Simulation summary

NbMo3Cu2Al6 in P3m1 / optB88-vdW (remark: doubtful: it includes the strain energy of another functional's geometry) / energy of mixing from Nb2CuAl3 and Mo2CuAl3 in the P63/mmc structure -7.597 meV/atom
hexagonal NbMoCuAl3 in P63mc / optB88-vdW (remark: doubtful: it includes the strain energy of another functional's geometry) / energy of mixing from Nb2CuAl3 and Mo2CuAl3 in the P63/mmc structure -16.06 meV/atom